First-principles data

| crystal | system | method | remark | binding energy with respect to atomic S (positive = exothermic binding), q = 0 → 0 [eV] | energy released on binding a free S atom when EF lies at the top of the GaN valence band [eV] |
|---|---|---|---|---|---|
| Ga dangling bond with three N back-bonds plus an added S atom near the interface between Si3N4 and the polar faces of GaN | 0.6 Å into the GaN from its (0001) gallium-face interface with Si3N4 (interface 1) | HSE06 hybrid DFT | one site in one model; the site was built around H, so may be tight; a lower structure may be missing; the passivant also bonds to other atoms; not checked against measurements | 2.75 | 3.16 |